[rev-vdW-DF2] ordered Sn0.125Si0.875 in P3m1, No. 156 (remark: doubtful: it includes the strain energy of another functional's geometry): ΔHf = 0.11 eV/atom
[LAK] In6AlP5As2 in I4mm (remark: doubtful: it includes the strain energy of another functional's geometry): ΔHf = -0.07 eV/atom
[MACE-MPA-0 (machine-learned potential)] LiNi3Cu3Ge (lithium nickel copper germanide) in Amm2, No. 38: ΔHf = -0.09 eV/atom
[DFT (PBEsol)] Sr3ZnO4 (strontium zinc oxide) in Pm-3m, No. 221: ΔHf = -2.29 eV/atom
[PET-OMat-S (machine-learned potential)] SrNiSnH (strontium nickel tin hydride) in P4/nmm, No. 129: ΔHf = -0.42 eV/atom
[SevenNet-l3i5 (machine-learned potential)] VWN2 in Pmm2: ΔHf = -0.64 eV/atom
[DFT (PBE)] Sn2ScTaO6 (tin scandium tantalum oxide) in P4/mmm, No. 123 (remark: doubtful: it includes the strain energy of another functional's geometry): ΔHf = -2.20 eV/atom
[DFT (PBE)] TiWTe8 (titanium tungsten telluride) in P422, No. 89: ΔHf = -0.19 eV/atom
[PET-MAD-S 1.6 (machine-learned potential)] ordered Ga0.625Al0.375N in P3m1, No. 156: ΔHf = -1.04 eV/atom
[r2SCAN meta-GGA] ordered GaP0.25Sb0.75 in Pmm2, No. 25: ΔHf = -0.26 eV/atom
[DFT-LDA] Sc2GaAl2Sb5 (scandium gallium aluminum antimonide) in Cm, No. 8, ordered Cm structure with 50% unlike-atom pairs (remark: doubtful: it includes the strain energy of another functional's geometry): ΔHf = -0.25 eV/atom
[revTPSS] Al2AsSb in R3m (remark: doubtful: it includes the strain energy of another functional's geometry): ΔHf = -0.23 eV/atom